Computed values

We ran r2SCAN+rVV10 on tetragonal ZnGa2Se4(100) covered by rhombohedral perovskite LaCuO3(01-12) (remark: this method failed a lab check: work of separation) and found that its work of separation is 0.86 J/m².
When Ia-3 Lu2O3(100) on Fm-3m SrO(100) is calculated with r2SCAN+rVV10, the work of separation is 1.36 J/m², the shortest distance across is 2.06 Å and the interface dipole is 0.06 eV.
We ran r2SCAN with HSE06 band edges on YB2 on SiGe(001) (remark: this method failed its lab check) and found that its electron barrier is 0.46 eV and its hole barrier is 0.57 eV.
When pyrite-type PdAs2(100) covered by orthorhombic Ir3Si4(100) is calculated with r2SCAN+rVV10, the work of separation is 2.13 J/m², the shortest distance across is 2.29 Å and the contact potential is -0.66 eV.
We ran r2SCAN+rVV10 on face-centered cubic Au(111) covered by trigonal ZrTe2(0001) and found that its work of separation is 0.82 J/m², its shortest distance across is 2.76 Å and its contact potential is -0.26 eV.
We ran r2SCAN+rVV10 on cubic TaN(100) covered by hexagonal TaS2(0001) and found that its work of separation is 1.79 J/m², its shortest distance across is 2.56 Å and its contact potential is 3.02 eV.
When rhombohedral RbLaSe2(10-14) covered by orthorhombic BaPd(010) is calculated with r2SCAN+rVV10 (remark: this method failed a lab check: work of separation), the work of separation is 0.72 J/m².
When the Al(111)/ε-TaN-type TaN(10−11) interface is calculated with r2SCAN+rVV10, the spacing is 1.49 Å.